Calculated properties

Crystal, Case, Method, Energy of the highest occupied orbital at an internuclear distance of 0.05 Å [eV], Energy of the highest occupied orbital at an internuclear distance of 0.07 Å [eV], Energy of the highest occupied orbital at an internuclear distance of 0.1 Å [eV], Energy of the highest occupied orbital at an internuclear distance of 0.125 Å [eV], Energy of the highest occupied orbital at an internuclear distance of 0.15 Å [eV], Energy of the highest occupied orbital at an internuclear distance of 0.2 Å [eV]
pair of neutral H and Se atoms in vacuum, lowest electronic state found, scalar-relativistic r2SCAN, -7.61, -7.58, -7.55, -7.50, -7.44, -7.35